DFT results

hexagonal Os$_2$B$_3$ (space group P6$_3$/mmc) / DFT-r2SCAN / mass density: 14.35 g/cm³ / cohesive energy: 7.24 eV/atom / total density of states (TDOS) at E$_F$: 0.16 per eV per atom; vs experimental value: density 14.48 g/cm³ (hexagonal, theoretical density from lattice)